tetragonal WAu<sub>2</sub>S<sub>4</sub> [P-42m], two-dimensional structure, 2 monolayers by PBE+D3(BJ) -> cleavage energy 0.4 J/m2
Ag2AlGaTe4 [I-4] by r2SCAN -> hole mass (harmonic mean over directions) 0.246 m_e, shear modulus (Hill average) 17.91 GPa, Young's modulus (Hill average) 47.65 GPa, energy of mixing from AgGaTe2 and AgAlTe2 in the I-42d structure 1.014 meV/atom, Poisson's ratio (Hill average) 0.331, longitudinal speed of sound in a polycrystal 3.564 km/s
hexagonal vanadium disilicide (0001), thickness t = 4.2 Å by RPBE -> work function 4.1 eV [experiment: VSi2 (P6222): work function 3.2 eV (298 K)]
tetragonal Al<sub>4</sub>CuCo [P4/mmm] by PW91 -> calculated band gap 0.0 eV
cubic NiPtSi [F-43m] by PBEsol -> elastic constant C44 61.64 GPa
HfPtSe4 [P-3m1], neutral Pt-on-Se antisite (next to 3 Hf), 24-atom cell by optB88-vdW -> density of states within about 0.4 eV of the Fermi level 0.054 states/eV per atom
AlAs (aluminum arsenide), (110)-oriented surface, thickness t = 18.1 Å by PBE+D3 -> calculated smallest direct gap 1.531 eV [experiment: bulk AlAs (F-43m): smallest direct gap 3.13 eV (Γ point)]
orthorhombic In<sub>2</sub>Te<sub>5</sub> (diindium pentatelluride) [Cmc2<sub>1</sub>] by PET-MAD-S 1.6+D3(BJ) (machine-learned potential) (remark: without LO-TO splitting) -> highest zone-center phonon 202 cm-1
Cd<sub>2</sub>SrSb<sub>2</sub>, (11-20)-oriented film, ca. 9 Å thick, outermost antimony exchanged for phosphorus by PBE+D3(BJ) -> ionization potential 3.6 eV
delta-tungsten mononitride (11-20), thickness t = 10.0 Å by PBE -> mean distance to the nearest neighbour 2.155 Å, distance between the film's outermost nuclei 8.474 Å, shortest distance between two atoms 2.109 Å
Ge3Si5 [Cm], B substituting for Si (site 3 of 5), 1 in 20 by LDA -> lattice constant a 14.30 Å, lattice constant b 3.811 Å, lattice constant c 6.635 Å, mean distance from the doped site to its 4 nearest neighbours 2.091 Å, change in volume per atom -2.891 %
monoclinic AgPS<sub>3</sub> (110) [C2/m], thickness t = 22.6 Å by PBE0@PBE -> electron affinity 3.5 eV
hexagonal WSTe [P6<sub>3</sub>mc], two-dimensional structure, 4 monolayers by r2SCAN (remark: doubtful) -> work function 3.1 eV
trigonal Zn<sub>4</sub>Mg<sub>2</sub>S<sub>3</sub>Te<sub>3</sub> [P3m1], point defect v<sub>Te</sub><sup>0</sup> (site 3 of 3), 36 atoms per supercell by LDA -> calculated widest gap near the Fermi level 0.464 eV, calculated gap between filled and empty levels 0.464 eV
orthorhombic NbTa<sub>2</sub>Ge<sub>6</sub> [C222] by SevenNet-0 (machine-learned potential) -> volume 16 Å³/atom
6R-lead iodide, two-dimensional structure, 1 monolayer by revPBE+D3(BJ) -> cleavage energy 0.3 J/m2
trigonal WNbS<sub>2</sub>Te<sub>2</sub> [P3m1] by rev-vdW-DF2 (remark: doubtful) -> density of states within about 0.4 eV of the Fermi level 0.457 states/eV per atom
cubic Cd<sub>4</sub>S<sub>3</sub>Se [P-43m], point defect S<sub>Se</sub><sup>0</sup>, supercell size: 32 atoms, reference: pure elements by PBE+D3(BJ) (remark: doubtful: it includes the strain energy of another functional's geometry) -> formation energy -0.2 eV
orthorhombic SnCu<sub>2</sub>Au (110) [Cmcm], thickness t = 10.0 Å by PBEsol -> mean distance to the nearest neighbour 2.593 Å, distance between the film's outermost nuclei 8.597 Å, shortest distance between two atoms 2.469 Å
BaCa2S3 [P-3m1] by PBE+D3(BJ) -> calculated smallest direct gap 2.554 eV
monoclinic GaScN<sub>2</sub> [P2/m] by PBEsol -> volume 10 Å³/atom
tetragonal TiNiSn (titanium nickel tin) [I-4m2], point defect Nb<sub>Ti</sub>, 12.5% Nb doping, +0.75% biaxial strain in the (001) plane by LDA -> calculated widest gap near the Fermi level 0.472 eV, calculated gap between filled and empty levels 0.000 eV
SrAgCuSi [R3m], (11-20) surface, 8.4 Å film by LDA -> mean distance to the nearest neighbour 2.565 Å, distance between the film's outermost nuclei 6.609 Å, shortest distance between two atoms 2.324 Å
cubic Ga<sub>4</sub>As<sub>3</sub>P [P-43m] by PBEsol -> lattice constant a 5.604 Å
NbTiN2 [P4/mmm] by PBEsol -> lattice constant a 3.045 Å, lattice constant c 4.293 Å, density 7.042 g/cm³, mean distance to the nearest neighbour 2.146 Å, mean distance from N to its 6 nearest neighbours 2.151 Å
wurtzite CdS [P63mc], (11-20) surface, 10.5 Å film by RPBE -> ionization potential 6.0 eV [experiment: CdS (P63mc): ionisation energy 7.21 eV]
hexagonal MoNbS<sub>4</sub> [P-6m2] by LDA (VWN) -> density of states within about 0.4 eV of the Fermi level 0.362 states/eV per atom
tetragonal NiPtFeMo (110) [P4mm], thickness t = 7.6 Å by PBE -> surface energy 2.3 J/m2
AlGaH6 [Imma], neutral H vacancy (next to 1 Al and 1 Ga), 32-atom cell, from the pure elements by PET-MAD-S 1.6+D3(BJ) (machine-learned potential) -> formation energy 0.1 eV
Pb3ZrTiSnO9 [Pm] by LAK (remark: doubtful) -> hole mass (harmonic mean over directions) 0.845 m_e
rhombohedral ZrHfCN (11-20) [R3m], thickness t = 4.9 Å by PBEsol -> density of states within about 0.2 eV of the Fermi level 0.377 states/eV per atom
triclinic WMoNbS<sub>6</sub> [P1] by GFN1-xTB (tight binding) -> volume 17 Å³/atom